Relaxed structures from a DFT study of an O vacancy near the interface of Hf0.5Zr0.5O2/SiO2 on Si(001)

They can include metastable forms and reference structures, such as a clean host or a free molecule. Learned potentials proposed many of the starting structures, and made any amorphous part.

A periodic cell (H8Hf34O259Si244Zr32, charge +2), relaxed in HSE06:
577
Lattice="10.8885 10.8885 0 -10.8885 10.8885 0 1.0861 -0.355 38.0228" pbc="T T T"
O -8.022 13.61 0.121
O 2.865 13.612 0.147
O -2.554 8.106 0.196
O -2.557 18.988 0.216
Si -1.413 9.261 0.27
Si -6.847 14.734 0.279
Si 4.037 14.74 0.304
Si -1.42 20.145 0.299
Si 1.613 1.717 0.395
Si 2.019 7.049 0.387
Si -6.767 9.389 0.437
Si 4.117 9.383 0.432
Si 1.609 12.612 0.425
Si 2.023 17.944 0.388
Si -3.666 6.964 0.496
Si -3.673 17.847 0.512
Si -1.701 3.568 0.622
Si -3.373 12.672 0.574
Si 7.515 12.684 0.602
Si -1.703 14.453 0.618
Si 0.254 8.144 1.553
Si -8.049 10.942 1.624
Si 2.84 10.938 1.625
Si 0.255 19.028 1.564
Si 3.038 5.45 1.72
Si -5.238 8.183 1.746
Si -2.398 10.897 1.718
Si 8.484 10.898 1.735
Si -5.209 13.661 1.655
Si 5.677 13.669 1.673
Si 3.032 16.346 1.731
Si 0.119 2.749 1.839
Si -2.564 5.382 1.806
Si 5.643 8.184 1.752
Si -2.565 16.263 1.812
Si 0.111 13.646 1.855
Si -1.091 6.792 3.001
Si -9.35 9.534 3.004
Si 1.537 9.533 3
Si -6.609 12.267 2.982
Si 4.276 12.264 2.986
Si -1.093 17.674 3.008
Si 1.568 4.148 3.065
Si -6.535 6.799 3.131
Si 4.35 6.793 3.13
Si -3.845 9.564 3.05
Si 7.036 9.563 3.058
Si 1.562 15.042 3.074
Si -1.09 1.291 3.192
Si -3.955 4.109 3.161
Si -1.097 12.177 3.192
Si -3.959 14.987 3.16
Si -2.53 2.708 4.432
Si 0.222 5.483 4.439
Si -7.966 8.189 4.387
Si -2.474 8.161 4.375
Si 2.918 8.187 4.384
Si -5.25 10.912 4.384
Si 5.633 10.913 4.389
Si -7.952 13.626 4.383
Si -2.533 13.591 4.437
Si 2.932 13.625 4.381
Si 0.22 16.371 4.449
Si -2.478 19.047 4.377
Si -5.237 5.465 4.54
Si -10.624 10.834 4.499
Si 0.265 10.834 4.495
Si -5.238 16.349 4.539
Si -1.152 4.091 5.77
Si 4.258 4.081 5.808
Si -3.825 6.833 5.805
Si 1.574 6.845 5.778
Si -6.595 9.542 5.761
Si -1.143 9.497 5.796
Si 4.287 9.541 5.762
Si -3.899 12.249 5.781
Si -9.276 12.258 5.79
Si 1.61 12.257 5.789
Si 6.987 12.253 5.774
Si -1.152 14.975 5.776
Si 4.256 14.967 5.801
Si -3.827 17.719 5.808
Si 1.576 17.732 5.78
Si -1.148 20.384 5.797
Si 0.214 2.728 7.128
Si 2.915 5.477 7.135
Si -5.221 8.189 7.136
Si 5.663 8.192 7.137
Si -2.515 10.885 7.113
Si 8.364 10.889 7.109
Si -5.243 13.616 7.142
Si 0.218 13.613 7.133
Si 5.639 13.614 7.137
Si 2.918 16.359 7.134
Si -2.492 5.446 7.165
Si 0.215 8.16 7.167
Si -7.93 10.903 7.161
Si 2.954 10.904 7.162
Si -2.49 16.334 7.167
Si 0.213 19.044 7.163
Si -1.173 1.363 8.47
Si -3.893 4.081 8.494
Si 1.558 4.12 8.48
Si -6.59 6.81 8.489
Si -1.14 6.809 8.532
Si 4.296 6.816 8.493
Si -9.312 9.525 8.496
Si -3.852 9.544 8.495
Si 1.576 9.534 8.507
Si 7.024 9.555 8.496
Si -6.569 12.266 8.523
Si -1.166 12.251 8.478
Si 4.316 12.265 8.526
Si -3.882 14.971 8.502
Si 1.568 15.001 8.486
Si -1.139 17.695 8.536
Si 2.949 2.79 9.821
Si 0.174 10.876 9.839
Si 11.059 10.868 9.817
Si 8.339 13.592 9.849
Si 2.957 13.672 9.84
Si -5.241 5.446 9.861
Si 0.209 5.444 9.881
Si 5.65 5.451 9.858
Si -7.931 8.178 9.86
Si -2.515 8.178 9.876
Si 2.956 8.187 9.87
Si 8.368 8.189 9.863
Si -5.184 10.906 9.861
Si 5.69 10.911 9.878
Si -2.53 13.597 9.861
Si 0.223 16.329 9.882
Si 1.561 1.383 11.053
Si 1.565 12.279 11.088
Si -1.215 4.089 11.179
Si -3.898 6.818 11.211
Si 1.583 6.822 11.218
Si 6.988 6.837 11.203
Si -6.521 9.531 11.191
Si 4.357 9.537 11.222
Si -1.185 14.978 11.197
Si 1.591 17.705 11.222
Si 4.306 4.11 11.255
Si -1.18 9.541 11.267
Si 9.706 9.542 11.254
Si -3.859 12.242 11.28
Si 7.022 12.246 11.294
Si 4.314 14.996 11.274
Si 0.154 2.651 12.401
Si -7.906 10.989 12.372
Si 2.964 10.984 12.425
Si 0.19 13.559 12.462
Si -2.535 16.383 12.539
Si -2.556 5.464 12.567
Si 2.958 5.514 12.602
Si -5.197 8.175 12.632
Si 0.214 8.169 12.582
Si -5.226 13.616 12.627
Si 2.97 16.403 12.621
Si 0.221 19.068 12.565
Si 5.691 8.176 12.653
Si 8.331 10.844 12.696
Si -2.556 10.85 12.7
Si 5.677 13.63 12.665
Si 1.506 4.034 13.67
Si -9.206 9.616 13.694
Si 1.659 9.599 13.759
Si 1.535 14.956 13.762
Si -1.172 6.812 13.93
Si -6.616 12.212 13.921
Si -1.112 12.223 13.934
Si 4.279 12.226 13.948
Si 9.779 12.22 13.911
Si -3.885 15.039 13.935
Si -1.153 17.72 13.929
Si 7.014 15.022 14.034
Si -6.616 6.912 14.055
Si 4.251 6.906 14.061
Si -3.888 9.482 14.153
Si 7.031 9.469 14.173
Si 2.59 2.519 15.036
Si 0.038 5.17 15.048
Si 0.559 0.179 15.108
Si 2.614 13.412 15.109
Si -2.21 13.903 15.12
Si 0.012 16.084 15.099
Si -2.166 2.971 15.19
Si -7.608 8.773 15.169
Si 3.319 8.801 15.2
Si -5.8 10.407 15.22
Si 5.125 10.419 15.218
Si 0.552 11.079 15.166
Si 5.863 5.733 15.295
Si -5.028 5.763 15.357
Si -2.659 7.845 15.468
Si 8.251 7.809 15.504
O 1.557 1.38 15.606
O 1.565 12.271 15.621
O -1.046 4.079 15.678
O -1.104 14.996 15.66
O 7.049 6.747 15.757
O -3.831 6.771 15.837
H 0.836 5.796 16.128
O 2.994 3.425 16.332
H 0.709 16.694 16.256
O -2.886 13.182 16.414
O 8.149 13.112 16.532
O 2.981 14.148 16.526
O 0.254 21.056 16.454
O 0.351 10.292 16.616
H -5.533 10.822 16.626
H 5.368 10.822 16.637
O 2.471 19.499 16.619
O 5.201 5.278 16.709
O 2.593 8.757 16.727
O 5.136 16.232 16.769
O -1.943 8.133 16.947
O -1.99 18.839 17.024
Si 1.24 20.193 17.427
Si 1.325 9.368 17.512
Si 2.563 3.442 17.882
O -0.857 5.947 17.987
Si -3.085 13.546 17.964
Si 7.869 13.607 18.038
Si 2.509 14.326 18.044
O 6.434 14.364 18.021
O 1.053 4.04 18.082
O -4.47 14.352 18.145
Si 5.31 4.635 18.17
Si -1.044 7.534 18.153
O 0.417 8.232 18.189
O 1.014 14.916 18.226
Si 5.303 15.5 18.186
O 0.356 19.062 18.167
Si -1.097 18.371 18.3
O 2.612 1.919 18.383
O -0.897 16.765 18.4
O -1.684 3.529 18.504
O -1.711 14.269 18.453
O 3.79 4.233 18.617
Si -0.4 4.529 18.64
O -9.023 10.273 18.554
O -3.38 12.159 18.718
O 3.806 15.05 18.703
O 1.942 10.244 18.805
O 2.429 12.837 18.763
Si -0.48 15.262 18.857
O 7.587 12.38 19.025
O 5.912 5.649 19.288
Si -8.885 11.672 19.322
O -4.977 5.542 19.368
O -1.706 7.835 19.635
Si 2.441 11.516 19.572
O -1.802 18.847 19.712
O 0.532 1.334 19.795
O -4.478 9.988 19.847
O 6.667 10.149 20.039
Si -3.605 11.339 20.061
O -0.203 4.775 20.222
Si 7.593 11.469 20.341
O -2.046 10.959 20.48
O -0.316 15.106 20.453
O 9.178 11.141 20.599
O -7.953 11.486 20.615
Si -4.541 16.213 20.821
Si -4.57 5.184 20.901
O 2.96 11.478 21.025
Si -0.41 1.071 21.059
O -3.122 15.531 21.143
O -3.09 4.609 21.174
Si -1.729 7.976 21.225
Hf -5.074 8.682 21.198
O -4.18 12.162 21.328
Si -1.691 19.002 21.316
Hf 5.962 8.894 21.359
O -5.676 15.191 21.411
O 6.346 6.808 21.501
O -6.943 8.204 21.471
O 5.213 15.048 21.522
O -4.657 6.643 21.608
O 3.126 5.874 21.668
O 7.101 12.145 21.709
Zr -1.171 4.504 21.849
O -0.767 9.184 21.825
O 3.159 16.669 21.793
O -0.813 2.426 21.93
O 4.087 8.342 21.873
O -3.12 8.488 21.89
Si -1.399 10.742 21.91
O -0.59 19.972 21.868
O 2.775 3.244 22.041
Si 3.796 4.47 22.111
O -1.457 6.657 22.108
O 7.825 8.683 22.109
Zr -1.342 15.364 22.101
O -1.589 17.557 22.089
O 1.491 7.88 22.157
O 0.49 0.408 22.259
O 0 11.417 22.344
Si 3.86 15.323 22.336
O 1.488 18.622 22.331
Si 2.955 7.307 22.378
O 2.847 14.071 22.368
Si 2.997 18.169 22.384
Hf -8.05 12.019 22.486
O 5.331 10.392 22.643
O -5.322 9.955 22.696
Hf 3.212 12.048 23.044
O 0.39 4.824 23.193
O -2.347 11.035 23.184
Hf -4.309 11.64 23.227
Zr 0.766 20.241 23.244
O -8.179 10.093 23.302
O -1.77 13.739 23.34
O 0.355 15.756 23.295
Zr -3.322 6.747 23.399
Zr 7.597 6.869 23.43
Zr 0.77 9.311 23.36
O 2.58 10.053 23.421
O -6.316 12.414 23.456
Hf 6.568 11.831 23.608
O 4.941 12.96 23.68
O -4.442 16.073 23.743
O 1.568 1.973 23.779
O 3.844 4.612 23.784
O -4.43 5.116 23.824
O 1.524 12.74 23.835
Hf -0.43 1.687 24.002
O -2.035 4.943 23.972
O 3.313 7.256 24.035
O 8.41 12.977 24.048
O 3.819 15.625 23.967
O 3.46 18.325 24.035
O 5.827 7.72 24.103
O -2.07 16.145 24.074
Hf 1.88 3.913 24.235
Zr 4.467 9.273 24.211
Hf -0.426 12.46 24.177
O -4.902 7.711 24.261
Hf 1.833 14.81 24.322
Zr -6.469 9.473 24.411
O 0.644 7.851 24.739
O -4.164 12.993 24.72
Zr -0.453 6.034 24.801
O -2.066 7.49 24.831
O 10.706 10.77 24.773
Zr -0.385 17.121 24.801
O -2.085 18.584 24.847
O 6.277 10.202 24.919
O -0.14 10.57 24.879
O 0.67 18.917 24.86
Hf 4.992 5.951 24.954
Zr 7.512 14.602 25.045
Zr -3.372 14.79 24.96
Hf 5.078 16.917 25.046
O -4.776 10.478 25.196
O 3.733 11.349 25.152
O 0.134 3.15 25.345
O 0.169 14.03 25.426
O 1.426 5.512 25.514
O -7.277 11.128 25.455
Zr -6.301 13.049 25.499
O 1.449 16.511 25.524
O 6.594 12.604 25.637
O 2.821 3.022 25.873
O -5.315 14.975 25.896
O 5.621 14.986 25.92
O 2.742 13.929 25.992
Hf 2.177 7.333 26.121
O 3.693 8.814 26.068
Zr 4.627 13.183 26.091
O 6.806 6.296 26.222
Hf 2.22 18.329 26.155
O -4.048 6.143 26.33
O -7.072 8.789 26.308
O 3.811 6.103 26.554
O 8.721 9.834 26.6
O -1.065 16.959 26.646
O 3.804 16.997 26.603
O -1.045 5.968 26.672
O -2.332 9.765 26.698
Hf -2.527 7.543 26.841
Hf 8.361 7.696 26.84
Zr 6.888 10.677 26.799
Hf -0.417 10.391 26.913
Hf 10.647 10.521 26.864
O -2.952 14.611 26.921
O -2.854 3.687 26.956
O 1.274 9.116 26.977
Zr 3.025 10.477 27.005
O 1.465 11.662 26.974
O -0.98 12.345 27.011
O 1.587 0.83 27.11
O -0.849 1.526 27.113
Zr -4.237 10.453 27.126
O 1.382 20.094 27.073
Hf 1.007 2.75 27.232
Zr -7.719 10.502 27.295
O -5.919 12.126 27.288
Hf 0.974 13.588 27.271
O 4.82 11.561 27.456
O -4.259 8.485 27.591
O 6.607 8.828 27.631
Zr -4.334 15.945 27.845
Zr 6.545 15.684 27.895
O 1.939 6.882 28.135
O -0.89 7.914 28.107
O 5.044 14.134 28.143
O -0.922 18.834 28.13
O 1.908 17.817 28.172
O -0.443 3.932 28.293
O -3.591 11.982 28.334
O 7.39 11.97 28.274
O -0.489 14.814 28.256
O 2.344 3.743 28.401
Hf -2.006 13.4 28.399
O 2.315 14.625 28.418
Hf -1.949 2.501 28.475
O 4.953 3.899 28.499
Zr 3.262 16.38 28.543
Zr 3.42 5.505 28.599
O -2.852 6.109 28.607
O -2.852 17.126 28.568
O -5.843 10.034 28.838
Hf -0.929 16.758 28.823
Hf -0.914 5.848 28.855
O 5.242 6.504 28.867
O 10.558 10.389 28.942
O 5.202 17.048 28.938
O 2.812 9.7 28.964
O -0.271 10.339 28.968
Zr 0.853 8.509 29.081
Zr -5.228 13.063 29.109
Zr 0.721 19.448 29.156
O -8.411 9.808 29.276
Zr 5.706 12.614 29.333
Hf -5.116 8.066 29.369
O 0.937 12.763 29.439
O -3.545 14.427 29.411
O 0.924 1.905 29.491
Hf 5.837 8.375 29.485
O 7.305 14.319 29.475
O 5.476 10.48 29.817
O -6.984 12.352 29.866
O 3.769 12.361 29.958
O 0.213 6.933 30.202
O 0.167 17.783 30.213
Hf 2.404 2.925 30.299
O -1.615 12.795 30.298
Hf 2.398 13.811 30.326
O -3.521 8.265 30.391
O 9.261 12.773 30.372
O 2.984 15.93 30.447
O 2.961 5.071 30.457
O 7.422 8.186 30.501
Hf -7.156 10.373 30.571
Hf 3.619 10.351 30.628
Zr 0.002 11.394 30.677
Zr 10.877 11.395 30.701
O -1.312 4.666 30.817
O -1.319 15.562 30.82
O 4.448 8.478 30.973
O -6.294 8.561 30.959
O 0.933 9.37 30.981
O 0.6 20.243 31.066
O 5.84 13.431 31.329
O -5.018 13.475 31.259
Zr 7.933 14.145 31.5
Zr -2.945 14.169 31.461
O -8.816 11.736 31.602
O 1.094 3.696 31.718
O 1.997 11.756 31.686
O 1.076 14.575 31.714
Si -0.278 4.496 32.037
Si -3.165 8.454 31.954
Si -0.287 15.38 32.04
Si 7.732 8.401 32.07
O 3.521 3.335 32.156
O -3.775 4.969 32.152
O -1.692 7.924 32.204
Hf 0.297 7.865 32.238
O 3.499 14.24 32.192
O -3.779 15.86 32.164
O 2.43 7.202 32.337
O -3.43 10.006 32.315
O 2.443 18.11 32.291
Hf 0.231 18.718 32.309
O 7.564 9.964 32.395
O -1.015 11.042 32.362
O -1.741 18.65 32.378
O 9.927 11.147 32.457
Zr 2.546 5.177 32.566
Si -5.999 13.492 32.567
Si 4.851 13.488 32.626
Zr 2.539 16.072 32.556
O 0.361 5.813 32.7
O -7.635 9.839 32.695
O -3.096 12.627 32.673
O 7.77 12.611 32.719
O 0.383 16.672 32.725
O -4.328 7.624 32.814
O 3.231 9.841 32.773
O 6.496 7.625 32.882
O -6.525 11.971 32.879
O 4.76 5.949 33.042
Hf -6.798 7.954 33.038
Hf 4.091 7.951 33.048
Si -2.499 11.169 32.987
Si 8.431 11.181 33.049
Si -8.059 11.372 33.019
O 4.3 11.993 32.98
O 4.787 16.873 33.027
O -1.088 3.586 33.143
Si 2.783 11.369 33.088
O -1.094 14.471 33.145
Si -4.453 5.981 33.176
Si 6.405 5.959 33.2
O -5.417 14.193 33.913
O 0.31 8.727 34.013
O 5.448 14.216 33.95
O 0.297 19.62 34.054
O 2 0.798 34.326
O 1.952 11.674 34.396
O 2.464 5.23 34.509
O 2.492 16.146 34.497
O -3.66 5.866 34.587
O -2.664 10.963 34.597
O -3.677 16.74 34.606
O 8.236 10.974 34.655
Si -0.873 3.43 34.809
Si -0.881 14.319 34.811
O 3.447 7.634 34.897
O 3.442 18.553 34.881
O 0.652 2.864 35.136
O 0.646 13.774 35.153
O -1.595 7.462 35.322
O -2.069 13.374 35.313
O 8.818 13.395 35.329
O 3.516 2.542 35.377
O -1.225 4.906 35.352
O 3.498 13.438 35.414
O -1.245 15.787 35.362
O -1.6 18.341 35.365
Si 1.994 1.942 35.497
Si 2.474 6.484 35.538
Si -0.112 8.153 35.455
Si 1.976 12.842 35.536
Si -5.752 13.692 35.452
Si 5.121 13.705 35.484
Si 2.484 17.389 35.536
Si -0.12 19.035 35.493
Si -2.365 6.061 35.564
Si -3.065 12.13 35.643
O -4.671 12.468 35.6
O 6.212 12.489 35.629
Si -2.382 16.941 35.582
Si 7.819 12.155 35.674
O 0.968 7.006 35.805
O 0.974 17.891 35.814
O -0.065 9.229 36.694
O -5.437 14.695 36.694
O 5.439 14.712 36.722
O -0.064 20.112 36.725
O 1.915 1.239 36.95
O 2.892 5.914 36.994
O 1.89 12.149 36.992
O 2.913 16.818 36.987
O -2.987 5.992 37.056
O -2.712 11.679 37.138
O -3.001 16.871 37.076
H -5.037 9.604 37.246
H 5.849 9.598 37.242
O 8.169 11.703 37.167
H -0.158 3.621 37.3
H -0.149 14.521 37.305
O -6.773 7.91 37.984
O 4.115 7.9 37.979
